First-principles data

| crystal | symmetry | method | result |
|---|---|---|---|
| HfZnCuAl | F-43m | DFT (PBEsol) | shear modulus (Hill average) 41.44 GPa; Young's modulus (Hill average) 112.4 GPa; elastic constant C11 164.9 GPa; elastic constant C12 112.5 GPa; elastic constant C44 56.40 GPa; Drude plasma energy (mean over directions) 4.354 eV |
| Cd$_4$HgS$_4$Te | I$\bar{4}$m2, no. 119 | PET-MAD-S 1.6 (machine-learned potential) | shear modulus (Hill average) 15.29 GPa; Young's modulus (Hill average) 41.87 GPa; elastic constant C11 81.41 GPa; elastic constant C12 32.96 GPa; elastic constant C13 47.31 GPa; elastic constant C33 62.04 GPa |
| TiMoC | Pmn2$_1$, no. 31 | PET-OMAD-S (machine-learned potential) | shear modulus (Hill average) 108.2 GPa; Young's modulus (Hill average) 279.3 GPa; Poisson's ratio (Hill average) 0.291; longitudinal speed of sound in a polycrystal 7.210 km/s; transverse speed of sound in a polycrystal 3.916 km/s; elastic Debye temperature 564.7 K |
| CdHgSSe | R3m, no. 160 | MACE-MPA-0 (machine-learned potential) | shear modulus (Hill average) 13.49 GPa; Young's modulus (Hill average) 36.63 GPa; elastic constant C11 66.62 GPa; elastic constant C12 34.05 GPa; elastic constant C13 28.68 GPa; elastic constant C33 71.06 GPa |
| LaCuSi$_3$ | I4mm, no. 107 | PET-MAD-S 1.6 (machine-learned potential) | shear modulus (Hill average) 42.56 GPa; Young's modulus (Hill average) 111.9 GPa; elastic constant C11 136.0 GPa; elastic constant C12 72.11 GPa; elastic constant C13 84.13 GPa; elastic constant C33 160.1 GPa |
| niobium digermanide (NbGe$_2$) | I4/mmm, no. 139 | PET-OMAD-S (machine-learned potential) | shear modulus (Hill average) 94.70 GPa; Young's modulus (Hill average) 231.3 GPa; elastic constant C11 205.8 GPa; elastic constant C12 122.3 GPa; elastic constant C13 75.41 GPa; elastic constant C33 288.1 GPa |
| Sr2SeTe | R-3m | DFT (PBEsol) | shear modulus (Hill average) 25.07 GPa; Young's modulus (Hill average) 62.19 GPa; elastic constant C11 71.02 GPa; elastic constant C12 20.53 GPa; elastic constant C13 28.17 GPa |
| GaBPSb | I212121 | DFT (PBEsol) | shear modulus (Hill average) 61.56 GPa; Young's modulus (Hill average) 150.9 GPa; Poisson's ratio (Hill average) 0.225; Vickers hardness (empirical estimate) 9.296 GPa; longitudinal speed of sound in a polycrystal 5.781 km/s; transverse speed of sound in a polycrystal 3.442 km/s |